{"compound": "COH_ads → OH_ads + C_ads on RhSi(011) (MnP prototype, Si surface termination, Miller indices for b < a < c)", "method": "RPBE//rev-vdW-DF2", "remark": "not checked against measurements", "reaction energy for separately adsorbed reactants and products [eV]": -0.93}
{"compound": "reaction Nb(CH3O)5(g) + 2 SiH4(g) → NbSi2(s) + 5 CO(g) + 23/2 H2(g)", "method": "ωB97M-V with measured sublimation enthalpies and rev-vdW-DF2's formation energy of the solid", "remark": "this method missed its lab check", "ΔHr at 298 K [eV]": 5.70}
{"compound": "amorphous SiO2 with 4.1 OH/nm²", "system": "reaction [C11H19O2]* + HfCp(NMe2)3 → NMe2* + [C11H19O2]Hf(C5H5)(NMe2)2 (HfCp(NMe2)3 = (cyclopentadienyl)tris(dimethylamido)hafnium) at a full inhibitor layer of 2,2,6,6-tetramethyl-3,5-heptanedione (enol) (bound by Hthd + OH* → C11H19O2* + H2O; 1.4 per nm²), 1.45 nm² supercell, gas pressure 10 Pa", "method": "transition-state theory on r2SCAN+rVV10", "remark": "not checked against measurements; from a constrained structure, not a true saddle; one patch of a glass that a learned potential made; the reference layer relaxed to a lower form; the slab has a lower form; with estimated vibrations", "lg(A/s⁻¹) for the forward reaction of the adsorbed reactant, T = 250 °C": 9.6, "lg(k/s⁻¹) for the reaction starting from the adsorbed state, 250 °C": -32.0}
{"compound": "orthorhombic ZrAl", "space_group": "Cmcm", "system": "off-center substitutional O at the Al site", "method": "RPBE + defect scattering theory", "remark": "not checked against measurements; may depend on the cell's size", "orientationally averaged specific residual resistivity (dilute limit) [μΩ cm per at.%]": 52.3}
{"compound": "monoclinic HfO2", "space_group": "P21/c", "system": "cobalt incorporated on the hafnium sublattice, charge -2, spin 3/2, about C1 symmetry, nucleus: O with 2 Hf at 1.97 to 2.06 Å and 1 Co at 2.06 Å, 2.06 Å from the atom with the most spin", "method": "DD-PBE0 on HSE06 geometries", "isotropic ¹⁷O HFCC [MHz]": -13.1, "¹⁷O anisotropic hfi parameter (A∥ − a)/2 [MHz]": -2.47, "e²qQ/h for ¹⁷O [MHz]": 0.58, "net unpaired spin inside the atomic Voronoi polyhedron [electrons]": 0.043}
{"compound": "bare, unpassivated (100) TiN", "system": "surface Ti atom (bonded to 6 N; 2.2 Å below the surface's top heavy atom; one of 13 alike)", "method": "r2SCAN+rVV10", "Ti-N bond length (min) [Å]": 2.11, "longest Ti-N bond distance [Å]": 2.16}
{"compound": "electron-induced ion-pair dissociation of gaseous IrCl(CO)3 into CO⁺ and IrCl(CO)2⁻", "method": "B2GP-PLYP-D3(BJ)//ωB97X-D3(BJ)", "remark": "not checked against measurements", "thermochemical reaction threshold ΔE(0 K) [eV]": 13.38}
{"compound": "amorphous In-Ga-Zn oxide (In:Ga:Zn = 2:1:3)", "system": "O atom (bonded to 2 In and 1 Ga at 1.79 to 2.20 Å), defect-free, quenched sample 2", "method": "LAK on r2SCAN geometries", "remark": "such values missed their lab check; a learned potential made the glass", "electric quadrupole coupling constant C_Q of the O-17 nucleus [MHz]": 4.48}
{"compound": "amorphous In-Ga oxide (In:Ga = 1:1)", "system": "In atom (with a share of the trapped electrons; neighbours O at 2.11 and 2.18 Å; nearest metal In at 2.83 Å; 1.76 Å from the defect) at an O vacancy holding one H (charge -1; as H on metal; the missing O was bonded to 2 In and 1 Ga; nearest metals In at 1.8 Å, In at 2.1 Å, Ga at 2.1 Å, In at 3.7 Å and Ga at 3.7 Å)", "method": "HSE06 on r2SCAN geometries", "remark": "such values missed their lab check, which had only other elements; a learned potential made the glass; metals trap two of the electrons, and in HSE06 such forms are almost never as stable as charge +1", "quadrupole coupling constant C_Q of ¹¹⁵In [MHz]": -532, "η (EFG)": 0.86}
{"compound": "reaction [Cu(C2H7NO)(H2O)4]²⁺ ⇌ [Cu(C2H7NO)(OH)(H2O)2]⁺ + H2O + H⁺ in aqueous solution", "system": "ligand, in any protonation state: ethanolamine", "method": "LC-ωPBE-D3(BJ)/SMD//B3LYP-D4 with no outer waters and a literature proton hydration energy", "remark": "the same calculation in ωB97M-V/SMD missed its lab check; the method's mean absolute error on like measurements is 4.1 log units", "ionisation constant pKa at 25 °C": 6.8}
{"compound": "InGaZnO4 in the amorphous state", "system": "Ga atom (bonded to 4 O; 3.66 Å from the defect) at interstitial H (charge -1; as a hydroxyl; nearest metals Zn at 2.4 Å, Zn at 2.5 Å, Ga at 2.5 Å, Ga at 2.5 Å and In at 2.8 Å)", "method": "LAK on r2SCAN geometries", "remark": "such values missed their lab check; a learned potential made the glass; metals trap two of the electrons, and in HSE06 such forms are almost never as stable as charge +1", "⁷¹Ga NMR quadrupolar coupling parameter C_Q [MHz]": -13.2}
{"compound": "gas-phase DEA reaction FeBr2(CO) + e⁻ → FeBr(CO)⁻ + Br", "method": "PBE0-D3(BJ)//ωB97X-D3(BJ)", "remark": "not checked against measurements", "thermochemical reaction threshold ΔE(0 K) [eV]": 1.54}
{"compound": "β-Si3N4", "space_group": "P63/m", "system": "titanium incorporated on the silicon sublattice, chemical potentials referenced to the elemental phases", "method": "r2SCAN with HSE06 band edges", "remark": "not checked against measurements", "formation energy ΔEf with the Fermi level at the center of the bandgap [eV]": 0.11, "q minimizing the formation energy E_f(q) at EF = Eg/2 above the VBM [e]": 0.00}
{"compound": "clean Si(001) 2×1", "system": "reaction BH3(g) → BH2* + H* (dissociative adsorption) at facing atoms of two dimer rows (bare Si and bare Si), surface cell area 2.36 nm²", "method": "r2SCAN+rVV10", "remark": "not checked against measurements; the path was followed in a higher electronic state", "product energy referenced to the separated reactants [eV]": -2.58}
{"compound": "amorphous Ga-Zn mixed oxide with a molar Ga-to-Zn ratio of 5:1", "system": "Ga atom (bonded to 4 O; to 5 O without the defect; 2.23 Å from the defect) at an O vacancy (charge +2; the missing O was bonded to 2 Ga and 2 Zn; nearest metals Ga at 2.2 Å, Ga at 2.4 Å, Zn at 2.5 Å, Zn at 2.7 Å and Ga at 3.0 Å)", "method": "DFT (r2SCAN)", "remark": "such values missed their lab check; a learned potential made the glass; includes a lasting rearrangement of the glass", "⁷¹Ga NMR quadrupolar coupling parameter C_Q [MHz]": 19.1, "η (EFG)": 0.15}
{"compound": "interstitial H2 in a-InGaZnO with In:Ga:Zn = 5:1:3", "system": "sites beside voids, averaged", "method": "DD-PBE0 + transition-state theory with r2SCAN prefactors", "remark": "a learned potential made the glass; not checked against measurements", "lg of the lowest-barrier H2 → metal–H + hydroxyl rate in s⁻¹, 0 charge state, 100 °C": 7.3, "lg of the lowest-barrier H2 → metal–H + hydroxyl rate in s⁻¹, 0 charge state, 250 °C": 8.7, "lg of the lowest-barrier H2 → metal–H + hydroxyl rate in s⁻¹, 0 charge state, 400 °C": 9.4}
{"compound": "the reaction SiCl2N(CH3)2* → SiClN(CH3)2* + Cl* on Si-terminated ZrSi2(021) (axes c < a < b)", "method": "harmonic transition-state theory on optB88-vdW//rev-vdW-DF2", "remark": "the same calculation in rev-vdW-DF2 missed its lab check on barriers; the barrier may be too low, as DFT didn't follow the whole path", "log10 k_fwd (s⁻¹) at 200 °C": 7.7, "log10 k_fwd (s⁻¹) at 300 °C": 8.4, "log10 k_fwd (s⁻¹) at 400 °C": 8.8, "log10 of the reverse reaction rate per site in s⁻¹ at unit coverages and 300 °C": 5.2}
{"compound": "amorphous In-Ga-Zn oxide (In:Ga:Zn = 4:2:3)", "system": "O atom (bonded to 2 In and 1 Ga at 1.82 to 2.11 Å), defect-free, quenched sample 2", "method": "HSE06 on r2SCAN geometries", "remark": "such values missed their lab check; a learned potential made the glass", "electric quadrupole coupling constant C_Q of the O-17 nucleus [MHz]": 4.21}
{"compound": "cubic Pt", "space_group": "Fm-3m", "system": "foreign Cu atom on the (111) crystal face, with respect to substitutional Cu on a mid-terrace top-layer Pt site, unreconstructed stepped (332) surface with 12.8 Å wide terraces separated by close-packed, {111}-microfaceted B steps, one Cu every 8.3 Å along the step direction", "method": "r2SCAN+rVV10 on rescaled PBEsol geometries", "remark": "not checked against measurements", "site energy for substitution of a step-edge Pt atom [eV]": -0.17, "site energy E_site of an impurity substituting for an outermost-layer Pt atom at the bottom of the step [eV]": 0.00, "site energy as a step-attached adatom (extra Pt atom referenced to the bulk) [eV]": 0.01, "site energy of the solute adsorbed on the terrace, with a bulk reservoir for the extra platinum atom [eV]": 0.61}
{"compound": "cubic Ir", "space_group": "Fm-3m", "system": "substitutional Al (Ir site) at the 1/2⟨110⟩ dislocation of 60° character, dislocation with b = 1/2⟨110⟩ lying along ⟨110⟩ in the (111) slip plane, defect–image distance 8.1 Å along the line", "method": "r2SCAN on PBEsol geometries", "remark": "this method missed its lab check in other metals", "binding energy to the dislocation (positive = attractive) [eV]": 0.40}
{"compound": "bare Mo(110)", "system": "C atom (bonded to 2 F and C, and to 2 Mo of the surface) of intact adsorbed hexafluorobutadiene, coverage 0.89 per nm²", "method": "r2SCAN on r2SCAN+rVV10 geometries", "remark": "at best metastable, as a reacted form is lower", "ground-state Bader charge of C [e]": 0.62, "net Bader charge of the core-ionized carbon atom, core-hole charge included [e]": -0.11, "extra electrons in the adsorbate's Bader volumes with the core hole relative to the ground state (overestimate of charge transfer)": 0.81}
{"compound": "surface-bound CN layer on (010)-oriented ScSi with scandium–silicon termination (unit cell with c < a < b)", "system": "1.16 nm² surface supercell", "method": "rev-vdW-DF2", "remark": "the surface itself rearranges; may be far too high, as forms that rebuild the surface were set aside", "Φ at 8.6 adsorbates per nm² [eV]": 6.32, "Δq_Bader per adsorbate (mean, negative for electron gain) at 8.6 nm⁻² [e]": -0.96, "Φ at 9.5 adsorbates per nm² [eV]": 6.68, "Δq_Bader per adsorbate (mean, negative for electron gain) at 9.5 nm⁻² [e]": -0.91, "Φ at 10.3 adsorbates per nm² [eV]": 6.70, "Δq_Bader per adsorbate (mean, negative for electron gain) at 10.3 nm⁻² [e]": -0.96}
{"compound": "reaction Sc(CH3NC(CH3)NCH2)* → Sc* + CH3NC(CH3)NCH2* on Al/Sc-terminated Al3Sc(111) precovered with 12.1 N per nm²", "system": "1.16 nm² surface supercell", "method": "r2SCAN+rVV10//rev-vdW-DF2", "remark": "the same calculation in rev-vdW-DF2 missed its lab check on clean surfaces' barriers; the layer has a lower arrangement that the search missed; the surface itself rearranges; counts from the reactant's rearranged layer; the top may be too high, as its layer is in a higher form than the reactant's; may include a further rebuilding of the surface; only an estimate, as no saddle converged; it binds differently on the clean surface; the clean surface's value is doubtful", "change in apparent activation energy relative to the clean surface, both measured from the gas phase [eV]": -2.45}
{"compound": "H-terminated Ge(110)", "system": "neutral As atom on Ge's site, surface cell area 1.36 nm²", "method": "r2SCAN+rVV10", "remark": "this method missed its lab check", "segregation energy from the 6th layer to the outermost layer, negative when segregation is favoured [eV]": 0.23, "E_seg(6→2), negative = favourable [eV]": 0.09, "E_seg (layer 6 → layer 3), negative if favorable [eV]": 0.03, "segregation energy to the 4th atomic layer from the 6th (negative = energetically favored) [eV]": 0.00, "segregation energy from the sixth atomic layer to the top atomic layer, with that site's H gone to the gas as ½ H2 (negative if favourable) [eV]": -1.24}
{"compound": "a free-standing (010) film of 6 cation layers cut from monoclinic (P21/c) Hf0.5Zr0.5O2", "system": "Hf and Zr in alternate planes, in-plane lattice relaxed, with areas as cut, bare", "method": "r2SCAN+rVV10", "remark": "this method missed its lab check", "percentage change from bulk in the separation of cation layers 1 and 2 (labelled from the surface whose vacuum level is higher) [%]": -7.0, "percentage change from bulk in the separation of cation layers 2 and 3 (labelled from the surface whose vacuum level is higher) [%]": 2.8, "percentage change from bulk in the separation of cation layers 3 and 4 (labelled from the surface whose vacuum level is higher) [%]": 0.1, "percentage change from bulk in the separation of cation layers 4 and 5 (labelled from the surface whose vacuum level is higher) [%]": 2.6, "percentage change from bulk in the separation of cation layers 5 and 6 (labelled from the surface whose vacuum level is higher) [%]": -6.9}
{"compound": "gas-phase reaction BF3 → BF2 + F", "method": "a collision-limit estimate on r2SCAN-D4//PBE0-D3(BJ) with Lindemann falloff", "remark": "not checked against measurements", "common logarithm of an upper bound to k in s⁻¹ at 300 °C, N2 bath gas at 100 Pa": -49.3}
{"compound": "Cu", "space_group": "Fm-3m", "system": "free-standing 4.05 nm thick (110) film, 32 atomic layers, 300 K, current along [1-10], by projection on atomic spheres", "method": "DFT (r2SCAN)", "proportion of the total ballistic conductance G_bal in atomic plane 1, counting from the top [%]": 3.0, "proportion of the total ballistic conductance G_bal in atomic plane 2, counting from the top [%]": 3.1, "proportion of the total ballistic conductance G_bal in atomic plane 3, counting from the top [%]": 3.1, "proportion of the total ballistic conductance G_bal in atomic plane 4, counting from the top [%]": 3.0, "proportion of the total ballistic conductance G_bal in atomic plane 5, counting from the top [%]": 3.2, "proportion of the total ballistic conductance G_bal in atomic plane 6, counting from the top [%]": 3.1}
{"compound": "polar orthorhombic (Pca21) Hf0.5Zr0.5O2 with Gd on 3.12% of the cation sites and Ta on 3.12% of the cation sites", "system": "stress-free, one quasi-random Hf15Zr15GdTaO64 cell, uniform polarization reversal with oxygen crossing the cation planes, through Pbcm", "method": "r2SCAN+rVV10", "remark": "4f levels left out", "transition-state volume per cation [Å3]": 32.81, "computed Eg (at the transition state) [eV]": 4.25}
{"compound": "reaction Ni(tmeda)Cl2* → Ni(CH3N(CH2)CH2CH2N(CH3)CH3)Cl2* + H* on Ni/Si-terminated NiSi(111) precovered with 2.6 Si per nm²", "system": "1.54 nm² cell, tmeda: tetramethylethylenediamine", "method": "harmonic transition-state theory on optB88-vdW//rev-vdW-DF2", "remark": "the same calculation in rev-vdW-DF2 missed its lab check on clean surfaces' barriers; an adsorbed state may be short-lived; may be too fast, as any rise to the separated fragments isn't counted", "log10 k_fwd (s⁻¹) at 200 °C": -6.0, "log10 k_fwd (s⁻¹) at 300 °C": -2.5, "log10 k_fwd (s⁻¹) at 400 °C": -0.1}
{"compound": "o-ZrO2 (Pca2₁, polar)", "system": "εxx = εyy = +3% referred to the polar phase's (001) plane, this phase's own lowest-energy orientation", "method": "DFT (r2SCAN)", "remark": "not checked against measurements", "pseudocubic lattice parameter, shortest axis [Å]": 4.987, "intermediate edge length of the pseudocubic cell [Å]": 5.224, "largest pseudocubic lattice parameter [Å]": 5.445}
{"compound": "zinc-blende CdS", "system": "arsenic at an interstitial site", "method": "G0W0 from r2SCAN + r2SCAN relaxation energies", "remark": "a lower state may be missing; the guest may have taken a host atom's site; not converged with the cell's size; not checked against measurements", "(0/-) CTL above the VBM [eV]": 2.11}
{"compound": "clean (0001) surface of ruthenium", "system": "reaction HfCp(NMe2)3 → C11H22HfN3* + H* (by C-H scission; HfCp(NMe2)3 = (cyclopentadienyl)tris(dimethylamido)hafnium) at a full inhibitor layer of 2,2,6,6-tetramethyl-3,5-heptanedione (enol) (bound by Hthd → C11H19O2* + ½ H2; 1.9 per nm²), 1.57 nm² supercell, gas pressure 10 Pa", "method": "transition-state theory on rev-vdW-DF2//r2SCAN+rVV10", "remark": "not checked against measurements; a product has no bond to the surface, and might desorb; with estimated vibrations", "log10 of the rate constant of the reverse reaction in s⁻¹ at 250 °C": 6.7}